First-principles data

trigonal intermetallic V<sub>3</sub>Mo<sub>2</sub>Cr<sub>4</sub> (P-3m1); HSE06; computed E<sub>gap</sub>: 0.0 eV
tetragonal intermetallic HfTiNbSn (P4mm), (1 1 0) slab, 4.9 Å thick film; r2SCAN; mean density of states in a window of roughly ±0.2 eV centred on E<sub>F</sub>: 1.195 states/eV per atom
monoclinic tin telluride (Sn<sub>2</sub>Te) (P2<sub>1</sub>/m); HSE12s+SOC; mean density of states in a window of roughly ±0.4 eV centred on E<sub>F</sub>: 0.117 states/eV per atom
hexagonal yttrium silicide (Y<sub>5</sub>Si<sub>3</sub>) (P6<sub>3</sub>/mcm), Ti dopant on a Si site (Ti<sub>Si</sub>), 1-in-12 replacement; PET-OMat-S (machine-learned potential); substitution energy: 3.4 eV
tetragonal lanthanum palladium antimonide (LaPdSb<sub>2</sub>) (P4/nmm), (1 0 0) slab, 4.5 Å thick film; PBEsol; average distance from each atom to its closest neighbor: 2.760 angstrom; separation of the film's two opposite outermost atomic planes: 3.348 angstrom; smallest interatomic separation: 2.629 angstrom
orthorhombic intermetallic Mo<sub>7</sub>WCr (Fmm2); HISS; computed E<sub>gap</sub>: 0.0 eV
Mg3Cd3S4Te2 (Cm), neutral Te vacancy (next to 3 Cd and 1 Mg), 36-atom cell, from the pure elements; BLYP (remark: doubtful: it includes the strain energy of another functional's geometry); E<sub>form</sub>: 0.8 eV
Li5ReN4 (Pmmn), (010) surface, 10.0 Å film; HSE06; computed E<sub>gap</sub>: 3.3 eV
triclinic MgBeGe<sub>2</sub>P<sub>3</sub>Sb (P1); PBEsol; volume: 21 Å^3/atom
pseudobrookite-type magnesium dititanate, Ru dopant on a Ti site (Ru<sub>Ti</sub>), 1-in-12 replacement; HSE06 (remark: doubtful: two programs disagree under PBEsol); maximum local spin moment: 1.236 μ_B
AcHO2 (P21), (100) surface, 4.2 Å film; optB86b-vdW; electron affinity χ: 1.9 eV
Mg3Cd3Se2Te4 (P3m1); HSE06; computed largest E<sub>g</sub> near the Fermi energy: 1.745 eV; computed highest occupied to lowest unoccupied eigenvalue gap: 1.745 eV
rhombohedral intermetallic ScPd<sub>4</sub>Ga<sub>2</sub>Al (R-3m); rev-vdW-DF2; mean density of states in a window of roughly ±0.2 eV centred on E<sub>F</sub>: 0.422 states/eV per atom
monoclinic Nb<sub>2</sub>Mo<sub>8</sub>CuPtAl<sub>4</sub> (Cm); r2SCAN; mean density of states in a window of roughly ±0.4 eV centred on E<sub>F</sub>: 0.550 states/eV per atom; formation energy referenced to the Pm phases of NbMo<sub>4</sub>CuAl<sub>2</sub> and NbMo<sub>4</sub>PtAl<sub>2</sub>: -9.613 meV per atom
tetragonal barium arsenide (Ba<sub>2</sub>As) (I4/mmm), (1 0 0) slab, 4.9 Å thick film; PBEsol; computed E<sub>gap</sub>: 0.0 eV
hexagonal TaMo<sub>2</sub>CN<sub>2</sub> (P-6m2), (11-20) slab, 8.7 Å thick film; HISS; mean density of states in a window of roughly ±0.2 eV centred on E<sub>F</sub>: 0.294 states/eV per atom
monoclinic Pb<sub>4</sub>SnSSe<sub>4</sub> (C2/m); MACE-MPA-0 (machine-learned potential) (remark: without LO-TO splitting); highest-frequency Γ mode without LO–TO splitting: 177 1/cm
rhombohedral Ga<sub>2</sub>AlB<sub>5</sub>N<sub>8</sub> (R3m); PBEsol; single-crystal elastic constant C13: 105.6 GPa; single-crystal elastic constant C33: 755.7 GPa; single-crystal elastic constant C44: 137.8 GPa; Poisson's ratio ν<sub>H</sub> in the Hill approximation: 0.241; Vickers hardness (empirical model): 25.86 GPa
Cd3ZnS2Se2 (Amm2); LDA; computed E<sub>gap</sub>: 0.0 eV
La3Co2Ni4 (C2/m), Ba substituting for La (site 2 of 2), 1 in 9; HSE06 (remark: doubtful: the cell isn't fully relaxed); substitution energy: 1.5 eV
L12 PtCu<sub>3</sub>, Ca dopant on a Cu site (Ca<sub>Cu</sub>), 1-in-24 replacement; r2SCAN+SOC (remark: doubtful: it includes the strain energy of another functional's geometry); substitution energy: 0.0 eV
orthorhombic YB<sub>2</sub>C (Pbam); r2SCAN; mean density of states in a window of roughly ±0.4 eV centred on E<sub>F</sub>: 0.189 states/eV per atom
tetragonal calcium copper oxide (CaCuO<sub>2</sub>) (P4/mmm), Sc dopant on a Cu site (Sc<sub>Cu</sub>), 1-in-8 replacement; vdW-DF-C09 (remark: doubtful: it includes the strain energy of another functional's geometry); substitution energy: -5.5 eV
Ti<sub>2</sub>ZnN MAX phase, Bi dopant on a Zn site (Bi<sub>Zn</sub>), 1-in-8 replacement; r2SCAN+SOC; mean density of states in a window of roughly ±0.4 eV centred on E<sub>F</sub>: 0.448 states/eV per atom